We ran r2SCAN + spin-orbit coupling + Boltzmann transport with a constant mean free path on SrAg (Pnma) (r2SCAN structure, axes b < c < a) (remark: not checked against measurements) and found that its transverse orbital magnetoresistance Δρ/ρ at Bλ = 100 T nm (averaged over three axes) is 4.3 %, its transverse orbital magnetoresistance Δρ/ρ at Bλ = 1000 T nm (averaged over three axes) is 77 %, its three-axis-averaged longitudinal orbital magnetoresistance at Bλ = 100 T·nm is 1.1 % and its three-axis-averaged longitudinal orbital magnetoresistance at Bλ = 1000 T·nm is 14 %.

We ran LAK + Boltzmann transport with a constant mean free path on NaGe6As6 (C2/m) (r2SCAN structure, axes b < c < a) (remark: not checked against measurements) and found that its transverse orbital magnetoresistance Δρ/ρ at Bλ = 100 T nm (averaged over three axes) is 2.1 %, its transverse orbital magnetoresistance Δρ/ρ at Bλ = 1000 T nm (averaged over three axes) is 60 %, its three-axis-averaged longitudinal orbital magnetoresistance at Bλ = 100 T·nm is 1.0 % and its three-axis-averaged longitudinal orbital magnetoresistance at Bλ = 1000 T·nm is 22 %.

When YCu4In (F-43m) (r2SCAN structure) is calculated with LAK + Boltzmann transport with a constant mean free path (remark: not checked against measurements; its Fermi surface is small, so slight doping could change this greatly), the transverse orbital magnetoresistance Δρ/ρ at Bλ = 100 T nm (averaged over three axes) is 5.9 %, the transverse orbital magnetoresistance Δρ/ρ at Bλ = 1000 T nm (averaged over three axes) is 320 %, the three-axis-averaged longitudinal orbital magnetoresistance at Bλ = 100 T·nm is 0.24 % and the three-axis-averaged longitudinal orbital magnetoresistance at Bλ = 1000 T·nm is 2.4 %.

We ran r2SCAN + spin-orbit coupling + Boltzmann transport with a constant mean free path on Hf2CuSb3 (P-4m2) (r²SCAN geometry) (remark: not checked against measurements) and found that its transverse orbital magnetoresistance Δρ/ρ at Bλ = 100 T nm (averaged over three axes) is 1.3 %, its transverse orbital magnetoresistance Δρ/ρ at Bλ = 1000 T nm (averaged over three axes) is 48 %, its three-axis-averaged longitudinal orbital magnetoresistance at Bλ = 100 T·nm is 0.32 % and its three-axis-averaged longitudinal orbital magnetoresistance at Bλ = 1000 T·nm is 5.0 %.

We ran HSE06 + Boltzmann transport with a constant mean free path on Lu4PdGa12 (Im-3m) (r²SCAN geometry) (remark: not checked against measurements) and found that its transverse orbital magnetoresistance Δρ/ρ at Bλ = 100 T nm (averaged over three axes) is 9.1 %, its transverse orbital magnetoresistance Δρ/ρ at Bλ = 1000 T nm (averaged over three axes) is 250 %, its three-axis-averaged longitudinal orbital magnetoresistance at Bλ = 100 T·nm is 5.4 % and its three-axis-averaged longitudinal orbital magnetoresistance at Bλ = 1000 T·nm is 41 %.

When NaAuSn (Pnma) (r2SCAN structure, axes b < a < c) is calculated with r2SCAN + spin-orbit coupling + Boltzmann transport with a constant mean free path (remark: not checked against measurements), the transverse orbital magnetoresistance Δρ/ρ at Bλ = 100 T nm (averaged over three axes) is 1.6 %, the transverse orbital magnetoresistance Δρ/ρ at Bλ = 1000 T nm (averaged over three axes) is 41 %, the three-axis-averaged longitudinal orbital magnetoresistance at Bλ = 100 T·nm is 0.47 % and the three-axis-averaged longitudinal orbital magnetoresistance at Bλ = 1000 T·nm is 9.3 %.

When transjordanite (Ni2P) (r²SCAN geometry) is calculated with PBEsol + Boltzmann transport with a constant mean free path (remark: not checked against measurements), the transverse orbital magnetoresistance Δρ/ρ at Bλ = 100 T nm (averaged over three axes) is 1.9 %, the transverse orbital magnetoresistance Δρ/ρ at Bλ = 1000 T nm (averaged over three axes) is 51 %, the three-axis-averaged longitudinal orbital magnetoresistance at Bλ = 100 T·nm is 0.95 % and the three-axis-averaged longitudinal orbital magnetoresistance at Bλ = 1000 T·nm is 20 %.

When Zr3Cu4Ge2 (P-62m) (r2SCAN structure) is calculated with r2SCAN + spin-orbit coupling + Boltzmann transport with a constant mean free path (remark: not checked against measurements), the transverse orbital magnetoresistance Δρ/ρ at Bλ = 100 T nm (averaged over three axes) is 2.2 %, the transverse orbital magnetoresistance Δρ/ρ at Bλ = 1000 T nm (averaged over three axes) is 73 %, the three-axis-averaged longitudinal orbital magnetoresistance at Bλ = 100 T·nm is 0.72 % and the three-axis-averaged longitudinal orbital magnetoresistance at Bλ = 1000 T·nm is 10 %.

We ran PBEsol + Boltzmann transport with a constant mean free path on TlS (R-3m) (r2SCAN structure) (remark: not checked against measurements; without dispersion, so weakly bound layers or chains may lie too far apart; it has a gap, or nearly one, in some functional, so may be no metal) and found that its transverse orbital magnetoresistance Δρ/ρ at Bλ = 100 T nm (averaged over three axes) is 1.9 %, its transverse orbital magnetoresistance Δρ/ρ at Bλ = 1000 T nm (averaged over three axes) is 120 %, its three-axis-averaged longitudinal orbital magnetoresistance at Bλ = 100 T·nm is 0.45 % and its three-axis-averaged longitudinal orbital magnetoresistance at Bλ = 1000 T·nm is 11 %.

We ran r2SCAN + spin-orbit coupling + Boltzmann transport with a constant mean free path on Ca3Al2Ge2 (Immm) (structure optimized with r2SCAN, axes chosen so that c > b > a) (remark: not checked against measurements) and found that its transverse orbital magnetoresistance Δρ/ρ at Bλ = 100 T nm (averaged over three axes) is 0.60 %, its transverse orbital magnetoresistance Δρ/ρ at Bλ = 1000 T nm (averaged over three axes) is 28 %, its three-axis-averaged longitudinal orbital magnetoresistance at Bλ = 100 T·nm is 0.38 % and its three-axis-averaged longitudinal orbital magnetoresistance at Bλ = 1000 T·nm is 12 %.

We ran HSE06 + Boltzmann transport with a constant mean free path on Ta2Be (I4/mcm) (r²SCAN geometry) (remark: not checked against measurements) and found that its transverse orbital magnetoresistance Δρ/ρ at Bλ = 100 T nm (averaged over three axes) is 2.0 %, its transverse orbital magnetoresistance Δρ/ρ at Bλ = 1000 T nm (averaged over three axes) is 61 %, its three-axis-averaged longitudinal orbital magnetoresistance at Bλ = 100 T·nm is 0.83 % and its three-axis-averaged longitudinal orbital magnetoresistance at Bλ = 1000 T·nm is 16 %.

When RbGa7 (R-3m) (r²SCAN geometry) is calculated with HSE06 + Boltzmann transport with a constant mean free path (remark: not checked against measurements), the transverse orbital magnetoresistance Δρ/ρ at Bλ = 100 T nm (averaged over three axes) is 2.8 %, the transverse orbital magnetoresistance Δρ/ρ at Bλ = 1000 T nm (averaged over three axes) is 88 %, the three-axis-averaged longitudinal orbital magnetoresistance at Bλ = 100 T·nm is 1.8 % and the three-axis-averaged longitudinal orbital magnetoresistance at Bλ = 1000 T·nm is 37 %.

When PdSn4 (Ccce) (after r2SCAN structural relaxation, unit cell with c < a < b) is calculated with r2SCAN + spin-orbit coupling + Boltzmann transport with a constant mean free path (remark: not checked against measurements), the transverse orbital magnetoresistance Δρ/ρ at Bλ = 100 T nm (averaged over three axes) is 5.5 %, the transverse orbital magnetoresistance Δρ/ρ at Bλ = 1000 T nm (averaged over three axes) is 140 %, the three-axis-averaged longitudinal orbital magnetoresistance at Bλ = 100 T·nm is 2.1 % and the three-axis-averaged longitudinal orbital magnetoresistance at Bλ = 1000 T·nm is 29 %.

When Ba7Al4Ge9 (Fmm2) (after r2SCAN structural relaxation, unit cell with c < a < b) is calculated with r2SCAN + Boltzmann transport with a constant mean free path (remark: not checked against measurements), the transverse orbital magnetoresistance Δρ/ρ at Bλ = 100 T nm (averaged over three axes) is 3.6 %, the transverse orbital magnetoresistance Δρ/ρ at Bλ = 1000 T nm (averaged over three axes) is 100 %, the three-axis-averaged longitudinal orbital magnetoresistance at Bλ = 100 T·nm is 1.3 % and the three-axis-averaged longitudinal orbital magnetoresistance at Bλ = 1000 T·nm is 21 %.

We ran HSE06 + Boltzmann transport with a constant mean free path on Ti5CuSb3 (P6_3/mcm) (r²SCAN geometry) (remark: not checked against measurements) and found that its transverse orbital magnetoresistance Δρ/ρ at Bλ = 100 T nm (averaged over three axes) is 3.4 %, its transverse orbital magnetoresistance Δρ/ρ at Bλ = 1000 T nm (averaged over three axes) is 72 %, its three-axis-averaged longitudinal orbital magnetoresistance at Bλ = 100 T·nm is 1.3 % and its three-axis-averaged longitudinal orbital magnetoresistance at Bλ = 1000 T·nm is 20 %.

When YRh2Si2 (I4/mmm) (r²SCAN geometry) is calculated with HSE06 + Boltzmann transport with a constant mean free path (remark: not checked against measurements), the transverse orbital magnetoresistance Δρ/ρ at Bλ = 100 T nm (averaged over three axes) is 0.49 %, the transverse orbital magnetoresistance Δρ/ρ at Bλ = 1000 T nm (averaged over three axes) is 17 %, the three-axis-averaged longitudinal orbital magnetoresistance at Bλ = 100 T·nm is 0.23 % and the three-axis-averaged longitudinal orbital magnetoresistance at Bλ = 1000 T·nm is 10 %.

We ran r2SCAN + Boltzmann transport with a constant mean free path on La3Ge3Cl2 (C2/m) (r²SCAN geometry, b < c < a setting) (remark: not checked against measurements; without dispersion, so weakly bound layers or chains may lie too far apart) and found that its transverse orbital magnetoresistance Δρ/ρ at Bλ = 100 T nm (averaged over three axes) is 2.6 %, its transverse orbital magnetoresistance Δρ/ρ at Bλ = 1000 T nm (averaged over three axes) is 57 %, its three-axis-averaged longitudinal orbital magnetoresistance at Bλ = 100 T·nm is 1.4 % and its three-axis-averaged longitudinal orbital magnetoresistance at Bλ = 1000 T·nm is 20 %.

When Cs (Fm-3m) (r2SCAN structure) is calculated with r2SCAN + Boltzmann transport with a constant mean free path (remark: not checked against measurements), the transverse orbital magnetoresistance Δρ/ρ at Bλ = 100 T nm (averaged over three axes) is 0.022 %, the transverse orbital magnetoresistance Δρ/ρ at Bλ = 1000 T nm (averaged over three axes) is 0.58 %, the three-axis-averaged longitudinal orbital magnetoresistance at Bλ = 100 T·nm is 0.026 % and the three-axis-averaged longitudinal orbital magnetoresistance at Bλ = 1000 T·nm is 0.65 %.

When Zr5Pd9P7 (Amm2) (r2SCAN structure, axes a < c < b) is calculated with r2SCAN + Boltzmann transport with a constant mean free path (remark: not checked against measurements), the transverse orbital magnetoresistance Δρ/ρ at Bλ = 100 T nm (averaged over three axes) is 3.1 %, the transverse orbital magnetoresistance Δρ/ρ at Bλ = 1000 T nm (averaged over three axes) is 68 %, the three-axis-averaged longitudinal orbital magnetoresistance at Bλ = 100 T·nm is 1.4 % and the three-axis-averaged longitudinal orbital magnetoresistance at Bλ = 1000 T·nm is 23 %.

We ran HSE06 + Boltzmann transport with a constant mean free path on Y2CdGe2 (P4/mbm) (r²SCAN geometry) (remark: not checked against measurements) and found that its transverse orbital magnetoresistance Δρ/ρ at Bλ = 100 T nm (averaged over three axes) is 2.1 %, its transverse orbital magnetoresistance Δρ/ρ at Bλ = 1000 T nm (averaged over three axes) is 57 %, its three-axis-averaged longitudinal orbital magnetoresistance at Bλ = 100 T·nm is 0.89 % and its three-axis-averaged longitudinal orbital magnetoresistance at Bλ = 1000 T·nm is 17 %.

When Pt2Al (Pnma) (r2SCAN structure, axes b < a < c) is calculated with r2SCAN + Boltzmann transport with a constant mean free path (remark: not checked against measurements), the transverse orbital magnetoresistance Δρ/ρ at Bλ = 100 T nm (averaged over three axes) is 1.4 %, the transverse orbital magnetoresistance Δρ/ρ at Bλ = 1000 T nm (averaged over three axes) is 44 %, the three-axis-averaged longitudinal orbital magnetoresistance at Bλ = 100 T·nm is 0.82 % and the three-axis-averaged longitudinal orbital magnetoresistance at Bλ = 1000 T·nm is 21 %.

When CaAg2Ge2 (I4/mmm) (r²SCAN geometry) is calculated with PBEsol + Boltzmann transport with a constant mean free path (remark: not checked against measurements), the transverse orbital magnetoresistance Δρ/ρ at Bλ = 100 T nm (averaged over three axes) is 0.68 %, the transverse orbital magnetoresistance Δρ/ρ at Bλ = 1000 T nm (averaged over three axes) is 23 %, the three-axis-averaged longitudinal orbital magnetoresistance at Bλ = 100 T·nm is 0.29 % and the three-axis-averaged longitudinal orbital magnetoresistance at Bλ = 1000 T·nm is 11 %.

We ran LAK + Boltzmann transport with a constant mean free path on CuS2 (Pa-3) (r2SCAN structure) (remark: not checked against measurements) and found that its transverse orbital magnetoresistance Δρ/ρ at Bλ = 100 T nm (averaged over three axes) is 0.60 %, its transverse orbital magnetoresistance Δρ/ρ at Bλ = 1000 T nm (averaged over three axes) is 18 %, its three-axis-averaged longitudinal orbital magnetoresistance at Bλ = 100 T·nm is 0.17 % and its three-axis-averaged longitudinal orbital magnetoresistance at Bλ = 1000 T·nm is 2.7 %.

When Heusler LuPd2In (Fm-3m) (r²SCAN geometry) is calculated with LAK + Boltzmann transport with a constant mean free path (remark: not checked against measurements), the transverse orbital magnetoresistance Δρ/ρ at Bλ = 100 T nm (averaged over three axes) is 1.0 %, the transverse orbital magnetoresistance Δρ/ρ at Bλ = 1000 T nm (averaged over three axes) is 30 %, the three-axis-averaged longitudinal orbital magnetoresistance at Bλ = 100 T·nm is 0.36 % and the three-axis-averaged longitudinal orbital magnetoresistance at Bλ = 1000 T·nm is 9.7 %.

When hexagonal WC (P-6m2) (r²SCAN geometry) is calculated with LAK + Boltzmann transport with a constant mean free path (remark: not checked against measurements), the transverse orbital magnetoresistance Δρ/ρ at Bλ = 100 T nm (averaged over three axes) is 0.71 %, the transverse orbital magnetoresistance Δρ/ρ at Bλ = 1000 T nm (averaged over three axes) is 43 %, the three-axis-averaged longitudinal orbital magnetoresistance at Bλ = 100 T·nm is 0.033 % and the three-axis-averaged longitudinal orbital magnetoresistance at Bλ = 1000 T·nm is 0.85 %.

We ran PBEsol + Boltzmann transport with a constant mean free path on CaGaSn (P6_3/mmc) (r²SCAN geometry) (remark: not checked against measurements) and found that its transverse orbital magnetoresistance Δρ/ρ at Bλ = 100 T nm (averaged over three axes) is 1.8 %, its transverse orbital magnetoresistance Δρ/ρ at Bλ = 1000 T nm (averaged over three axes) is 77 %, its three-axis-averaged longitudinal orbital magnetoresistance at Bλ = 100 T·nm is 0.42 % and its three-axis-averaged longitudinal orbital magnetoresistance at Bλ = 1000 T·nm is 7.3 %.

We ran HSE06 + Boltzmann transport with a constant mean free path on π-Mg3FeAl9Si5 (r²SCAN geometry) (remark: not checked against measurements) and found that its transverse orbital magnetoresistance Δρ/ρ at Bλ = 100 T nm (averaged over three axes) is 2.0 %, its transverse orbital magnetoresistance Δρ/ρ at Bλ = 1000 T nm (averaged over three axes) is 69 %, its three-axis-averaged longitudinal orbital magnetoresistance at Bλ = 100 T·nm is 1.1 % and its three-axis-averaged longitudinal orbital magnetoresistance at Bλ = 1000 T·nm is 21 %.

We ran PBEsol + Boltzmann transport with a constant mean free path on Ca3Al2Si2 (Immm) (structure optimized with r2SCAN, axes chosen so that c > b > a) (remark: not checked against measurements) and found that its transverse orbital magnetoresistance Δρ/ρ at Bλ = 100 T nm (averaged over three axes) is 0.94 %, its transverse orbital magnetoresistance Δρ/ρ at Bλ = 1000 T nm (averaged over three axes) is 32 %, its three-axis-averaged longitudinal orbital magnetoresistance at Bλ = 100 T·nm is 0.60 % and its three-axis-averaged longitudinal orbital magnetoresistance at Bλ = 1000 T·nm is 17 %.

We ran HSE06 + Boltzmann transport with a constant mean free path on YRhIn (P-62m) (r²SCAN geometry) (remark: not checked against measurements) and found that its transverse orbital magnetoresistance Δρ/ρ at Bλ = 100 T nm (averaged over three axes) is 3.2 %, its transverse orbital magnetoresistance Δρ/ρ at Bλ = 1000 T nm (averaged over three axes) is 54 %, its three-axis-averaged longitudinal orbital magnetoresistance at Bλ = 100 T·nm is 1.9 % and its three-axis-averaged longitudinal orbital magnetoresistance at Bλ = 1000 T·nm is 29 %.

When CsCl-type LiHg (r²SCAN geometry) is calculated with LAK + Boltzmann transport with a constant mean free path (remark: not checked against measurements), the transverse orbital magnetoresistance Δρ/ρ at Bλ = 100 T nm (averaged over three axes) is 0.39 %, the transverse orbital magnetoresistance Δρ/ρ at Bλ = 1000 T nm (averaged over three axes) is 17 %, the three-axis-averaged longitudinal orbital magnetoresistance at Bλ = 100 T·nm is 0.15 % and the three-axis-averaged longitudinal orbital magnetoresistance at Bλ = 1000 T·nm is 5.8 %.

We ran PBEsol + Boltzmann transport with a constant mean free path on Pt3O4 (Pm-3n) (r2SCAN structure) (remark: not checked against measurements) and found that its transverse orbital magnetoresistance Δρ/ρ at Bλ = 100 T nm (averaged over three axes) is 1.3 %, its transverse orbital magnetoresistance Δρ/ρ at Bλ = 1000 T nm (averaged over three axes) is 32 %, its three-axis-averaged longitudinal orbital magnetoresistance at Bλ = 100 T·nm is 0.45 % and its three-axis-averaged longitudinal orbital magnetoresistance at Bλ = 1000 T·nm is 4.8 %.

We ran r2SCAN + Boltzmann transport with a constant mean free path on YNiSi3 (Cmmm) (r2SCAN structure, axes a < c < b) (remark: not checked against measurements) and found that its transverse orbital magnetoresistance Δρ/ρ at Bλ = 100 T nm (averaged over three axes) is 2.3 %, its transverse orbital magnetoresistance Δρ/ρ at Bλ = 1000 T nm (averaged over three axes) is 58 %, its three-axis-averaged longitudinal orbital magnetoresistance at Bλ = 100 T·nm is 0.95 % and its three-axis-averaged longitudinal orbital magnetoresistance at Bλ = 1000 T·nm is 19 %.